When the gas-phase reaction La(acac)3 → La(acac)2 + acac (acac: acetylacetonato) is calculated with PBE0-D3(BJ), the La-O distance to the leaving ligand in the reactant is 2.400 Å, the total Wiberg-Mayer bond order to the leaving ligand is 0.92, the Bader charge on the leaving ligand in the reactant is -0.78 e and the electronic dissociation energy to unrelaxed fragments is 592 kJ/mol. We ran ωB97M-V//r2SCAN+rVV10 on the reaction Zn(NMe2)2* → Zn vacancy + Zn(NMe2)2(g) at a top Zn atom (originally bonded to 4 Cl) on (100) crystal face of the δ form of ZnCl₂ (1.82 nm² supercell) (remark: not checked against measurements) and found that its desorption energy of the etch product is 3.74 eV. We ran r2SCAN-D4/SMD//B3LYP-D4 on the aqueous cleavage of the Si-N bond of Si(OPO(OH)2)(OH)2-NHSiH3 (a cluster model of nitride in phosphoric acid) by H3PO4 (3 extra explicit H2O, [etchant] = 1 M, associative pathway) (remark: this method missed its lab check) and found that its Gibbs energy of the reactant complex relative to the separated reactants (25 °C) is -16.9 kJ/mol, its Gibbs energy of the first transition state relative to the separated reactants (Si-O forms and 2 H transfers, 25 °C) is -6.6 kJ/mol, its Gibbs energy of the intermediate relative to the separated reactants (adduct, 25 °C) is -40.9 kJ/mol, its Gibbs energy of the second transition state relative to the separated reactants (Si-N breaks, 25 °C) is -15.5 kJ/mol and its Gibbs energy of the product complex relative to the separated reactants (25 °C) is -85.7 kJ/mol. We ran detailed balance with unit sticking on optB88-vdW//rev-vdW-DF2 on cod adsorbed on Cu(111) (cod: 1,5-cyclooctadiene) (remark: the same calculation in rev-vdW-DF2 missed its lab check on binding energies) and found that its log10 of the desorption rate constant in s⁻¹ (200 °C) is 7.8, its log10 of the desorption rate constant in s⁻¹ (300 °C) is 9.2 and its log10 of the desorption rate constant in s⁻¹ (400 °C) is 10.2. When the Zr interstitial in CuAu-I ordered In₀.₅Ga₀.₅As (atomically ordered alloy, minimum-energy site along the migration pathway) is calculated with DFT-r2SCAN (remark: not checked against measurements), the relaxation volume (charge +2, Fermi level at the valence band top) is 36.1 Å³ and the relaxation volume (charge +2, Fermi level at the conduction band bottom) is 66.9 Å³. We ran scalar-relativistic r2SCAN on an isolated pair of neutral Ga and Ir atoms (lowest electronic state found, head-on collision, by centre-of-mass energy) (remark: not checked against measurements) and found that its distance of closest approach (at 300 eV) is 0.890 Å, its distance of closest approach (at 1000 eV) is 0.665 Å and its distance of closest approach (at 3000 eV) is 0.4919 Å. When the reaction Co(THF)2* + 2 Cl* → Co vacancy + CoCl2(THF)2(g) at a top Co atom (originally bonded to 5 Cl) on (101̄4) CoCl₂ (1.49 nm² supercell) is calculated with HSE06-D3(BJ)//r2SCAN+rVV10 (remark: not checked against measurements), the desorption energy of the etch product is 2.26 eV. We ran harmonic transition-state theory on optB88-vdW//rev-vdW-DF2 on the reaction CH3C(CH3)NH* → CH3C(CH3)N* + H* on N/Ti-terminated TiN(100) (remark: the same calculation in rev-vdW-DF2 missed its lab check on barriers) and found that its log10 of the forward rate constant in s⁻¹ (200 °C) is 2.9, its log10 of the forward rate constant in s⁻¹ (300 °C) is 4.7, its log10 of the forward rate constant in s⁻¹ (400 °C) is 6.0, its log10 of the backward rate constant in s⁻¹ (300 °C, per site at unit coverages) is 7.6 and its log10 of the reaction probability per collision from the gas (300 °C) is -2.8. When the reaction Mo((CH3)3CN)* → Mo* + (CH3)3CN* on Mo(321) is calculated with RPBE//rev-vdW-DF2, the activation barrier from the adsorbed reactant is 0.63 eV. When a +2 charged peroxide defect (self-trapped holes) in amorphous indium gallium zinc oxide (In:Ga:Zn = 3:2:1) (localized within a few Å of an O site at the valence band maximum, originally coordinated by one Zn (1.90 Å) and two In (2.08, 2.10 Å)) is calculated with DFT-r2SCAN (remark: a learned potential made the glass; not checked against measurements, and a related check on crystals missed; a single hole may be bound too weakly; one site in one model), the effective correlation energy U is -0.23 eV. We ran LAK + Boltzmann transport with a constant mean free path on In1 Pt2 Zr1 [Fm3̄m, no. 225] (after r2SCAN structural relaxation) (remark: the same calculation in r2SCAN missed its lab check; the lattice has imaginary phonons at 295 K in one or more functionals) and found that its apparent carrier density from the size of the mean Hall coefficient at 295 K is 96.7 ×10²² cm⁻³ and its Hall mobility at 295 K per nm of mean free path is 0.0649 cm²/(V s). When O on C's site next to O on C's site in 4H-SiC [P63mc] (4H polytype, charge +1, spin 1/2, on the hexagonal site of C and the hexagonal site of C, about C1 symmetry, nucleus: C with 4 Si at 1.85 to 1.90 Å, 4.93 Å from the atom with the most spin) is calculated with DD-PBE0 on HSE06 geometries (remark: this charge is never the stable one), the isotropic ¹³C hyperfine coupling a is 19.9 MHz, the axial ¹³C hyperfine coupling b (A∥ = a + 2b) is 1.01 MHz and the net spin on the atom (in its Voronoi cell) is 0.013 electrons. We ran PBEsol ΔSCF on r2SCAN geometries on an O atom (bonded to 1 Si at 1.60 Å and 1 Ti at 1.88 Å with an angle of 142°; 1.9 Å into the amorphous SiO2 from the electrode's outer plane) in a stack of amorphous SiO₂ film with TiN(001) top and bottom electrodes and 1.7 × 10¹⁴ cm⁻² of extra oxygen (remark: atoms' shifts narrowly missed their lab check; one small model of the interface; the shift's zero is unsure by a few tenths of an eV) and found that its core-level O 1s binding-energy shift (relative to the mean line 3 to 5.5 Å from the metal in the amorphous SiO2) is -2.10 eV, its initial-state part of the O 1s shift (relative to the mean line 3 to 5.5 Å from the metal in the amorphous SiO2) is -0.83 eV and its final-state (screening) part of the O 1s shift (relative to the mean line 3 to 5.5 Å from the metal in the amorphous SiO2) is -1.27 eV. When the gas-phase reaction Ge(tBu)Cl3 → GeHCl3 + Me2C=CH2 is calculated with PBE0-D3(BJ) (remark: not checked against measurements), the reaction enthalpy at 298 K is 138.2 kJ/mol and the reaction entropy at 298 K and 1 bar is 180 J/(mol K). We ran r2SCAN+rVV10 on adsorbed H₂S on alpha-cristobalite SiO₂(101), 4.9 single SiOH/nm² (molecular adsorption, coverage 0.61 nm⁻²) and found that its net Bader charge on the adsorbate is 0.04 e and its vacuum level shift on adsorption is 0.04 eV. We ran r2SCAN + T-matrix and Boltzmann transport on Mo on Zn's site in wurtzite ZnO [P63mc] (charge +4, no free-carrier scattering, 1e20 defects/cm³, averaged over directions) (remark: this method missed its lab check on dopants that give free carriers; the defect's scattering is probably a little low; the change in the bonds probably reaches beyond the atoms calculated; rough, as a distortion around the defect is nearly unstable) and found that its lattice thermal conductivity at 200 K is 23.0 W/(m K), its lattice thermal conductivity at 400 K is 14.3 W/(m K) and its lattice thermal conductivity at 600 K is 10.4 W/(m K). We ran scalar-relativistic LDA on an isolated Cl⁰–Ni⁰ atom pair (lowest state found, referenced to the free atoms) (remark: not checked against measurements) and found that its interaction energy (1.1 Å apart) is 32.39 eV, its interaction energy (1.2 Å apart) is 18.51 eV, its interaction energy (1.3 Å apart) is 9.461 eV, its interaction energy (1.4 Å apart) is 3.593 eV, its interaction energy (1.5 Å apart) is -0.131 eV and its interaction energy (1.6 Å apart) is -2.413 eV. We ran DFT-r2SCAN on an O atom (bonded to 1 In and 2 Zn; 2.94 Å from the defect) at an O vacancy holding one H (charge -1; as H on metal; the missing O was bonded to 1 In and 3 Zn; nearest metals Zn at 1.5 Å, Zn at 1.7 Å, Zn at 1.8 Å, Zn at 2.6 Å and Zn at 2.9 Å) in In-Zn-O in the amorphous phase (In:Zn at. ratio 1:3) (remark: not checked against measurements; a learned potential made the glass; metals trap two of the electrons, and in HSE06 such forms are almost never as stable as charge +1; without the cell's charged background, about 0.2 eV higher per unit of positive charge; with the core hole its sign may differ) and found that its initial-state O 1s binding-energy shift (relative to its element's mean in the defect-free film) is -0.49 eV and its initial-state O 1s binding-energy shift (relative to the same atom without the defect) is 0.04 eV. When a neutral Ge atom on Ga's site in GaN (0001) face covered with adsorbed hydrogen (H adatoms at 0.75 per surface atom, 1.05 nm² cell) is calculated with r2SCAN+rVV10 (remark: the polar slab has an unscreened field; the reference has a trapped carrier, so it depends on that one's depth), the Bader charge of the Ge atom (in the top atomic layer (a covered site)) is 1.88 e, the Bader charge of the Ge atom (in the top atomic layer (a threefold site)) is 1.50 e, the Bader charge of the Ge atom (in the third atomic layer) is 2.06 e and the Bader charge of the Ge atom (in the fifth atomic layer) is 2.06 e. When Ge–H bond cleavage in the germanium cluster model GeH(GeH₃)₂-H by HF₂⁻ in aqueous solution (explicit solvation by 2 extra waters, 1 molar etchant, direct channel, not via an adduct) is calculated with ωB97M-V/C-PCM//B3LYP-D4 (remark: this method missed its lab check; the change with temperature is unreliable; ωB97M-V's barriers for Ge and SiGe are far above those from measured etch rates), the log10 of the Eyring rate per bond in s⁻¹ (80 °C, 1 mol/L of etchant) is -9.5. When HfCp(NMe2)3 adsorbed on bare β-Mo2N(001) (molecular adsorption, coverage 0.69 nm⁻²) is calculated with r2SCAN+rVV10 (remark: the surface is metastable, as it has a lower form), the net Bader charge on the adsorbate is -0.39 e and the work function change on adsorption is -1.01 eV. We ran rev-vdW-DF2 on r2SCAN+rVV10 geometries on one V atom on a free-standing trigonal-prismatic (1H) MoS₂ monolayer missing two adjacent S atoms from its upper face (remark: not checked against measurements; from below, a trap on the path costs more to leave) and found that its barrier to pass through the sheet from where it lands (from above) is 2.26 eV and its barrier to pass through the sheet from where it lands (from below) is 0.51 eV. When tetragonal (P42/nmc) Hf0.5Zr0.5O2 with Ti on 6.25% of the cation sites (clamped to the polar phase's (001) plane at -2% biaxial strain, in its own lowest orientation, one quasi-random Hf15Zr15Ti2O64 cell) is calculated with r2SCAN+rVV10, the effective coordination number of Ti is 4.3, the mean bond length of Ti is 1.893 Å, the effective coordination number of Hf is 6.8, the mean bond length of Hf is 2.129 Å, the effective coordination number of Zr is 6.8 and the mean bond length of Zr is 2.139 Å. When FeB-type YNi [Pnma] (r2SCAN structure, axes b < c < a) is calculated with LAK + Boltzmann transport with a constant relaxation time (remark: the same calculation in r2SCAN missed its lab check on Hall coefficients for a constant mean free path; a component's sign depends on the scattering that is assumed; so anisotropic that a polycrystal's value can lie far from the mean), the ordinary weak-field Hall coefficient at 295 K (negative if electron-like) (field along a) is 2.25 ×10⁻¹⁰ m³/C, the ordinary weak-field Hall coefficient at 295 K (negative if electron-like) (field along b) is -1.52 ×10⁻¹⁰ m³/C, the ordinary weak-field Hall coefficient at 295 K (negative if electron-like) (field along c) is 2.91 ×10⁻¹⁰ m³/C and the ordinary weak-field Hall coefficient at 295 K (negative if electron-like) (averaged over directions) is 1.22 ×10⁻¹⁰ m³/C. We ran RPBE//rev-vdW-DF2 on CF2O adsorbed on W(110) (remark: the same calculation in rev-vdW-DF2 missed its lab check; some starts fell apart, so it may be short-lived) and found that its adsorption energy (negative if bound) is -0.39 eV and its formation energy (against H2O(g), CH4(g), HF(g) and H2(g)) is 2.60 eV. We ran CCSD(T)//ωB97X-D3(BJ) on the gas-phase DI channel e⁻ + ZrF₄ → 2e⁻ + ZrF₃⁺ + F (remark: not checked against measurements) and found that its thermochemical threshold energy at 0 K is 14.69 eV. We ran DFT-r2SCAN on wurtzite Al₀.₆₇Sc₀.₃₃N in which Ca replaces 12.5% of the cations and 4.17% of the N sites are left vacant for charge compensation (fully relaxed Al₂₆Sc₁₆Ca₆N₄₆ supercell, one special quasi-random structure) (remark: not checked against measurements) and found that its lattice constant a is 3.384 Å and its lattice constant c is 4.928 Å. When rock salt AlN with Be on 6.25% of the cation sites and compensating vacancies on 2.08% of the N sites (stress-free, one quasi-random Al45Be3N47 cell) is calculated with HSE06 on r2SCAN+rVV10 geometries (remark: this method missed its lab check), the calculated band gap (counting any defect levels) is 2.45 eV. When an O atom (bonded to 4 In; 3.23 Å from the defect) at an O vacancy holding two H (charge 0; as two H on metals; the missing O was bonded to 4 In; nearest metals In at 2.0 Å, In at 2.2 Å, In at 2.3 Å, In at 2.6 Å and In at 3.7 Å) in amorphous In2O3 is calculated with DFT-r2SCAN (remark: not checked against measurements; a learned potential made the glass; with the core hole its sign may differ), the initial-state O 1s binding-energy shift (relative to its element's mean in the defect-free film) is 0.07 eV and the initial-state O 1s binding-energy shift (relative to the same atom without the defect) is -0.03 eV. We ran ωB97M-V//r2SCAN+rVV10 on hexafluoroacetylacetone (enol) adsorbed on β-Si3N4(0001) with 6.0 NH2 and 6.0 NH per nm² (molecular adsorption, coverage 0.67 nm⁻²) (remark: not checked against measurements; at best metastable, as a reacted form is lower in r2SCAN+rVV10) and found that its adsorption energy (negative if bound) is -0.63 eV. When the elementary step CHCHCHCC* → CHCHCH* + C2* over the Si termination of CoSi₂(111) covered by an additional 16.1 Si atoms per nm² (supercell area of 1.12 nm²) is calculated with harmonic transition-state theory on optB88-vdW//rev-vdW-DF2 (remark: the same calculation in rev-vdW-DF2 missed its lab check on clean surfaces' barriers; the surface itself rearranges), the log10 of the forward rate constant in s⁻¹ (200 °C) is -2.8, the log10 of the forward rate constant in s⁻¹ (300 °C) is 0.0 and the log10 of the forward rate constant in s⁻¹ (400 °C) is 2.0. When the reaction Hf* + 4 F* + TMEDA(g) → Hf vacancy + HfF4(TMEDA)(g) (TMEDA = tetramethylethylenediamine) at a top Hf atom (originally bonded to 5 F and 1 O) on amorphous HfO2 with 6.7 F per nm² (1.19 nm² cell) is calculated with RPBE//r2SCAN+rVV10 (remark: not checked against measurements; one patch of a glass that a learned potential made; the surface is metastable, as it has a lower form), the overall reaction energy per atom removed is 0.53 eV.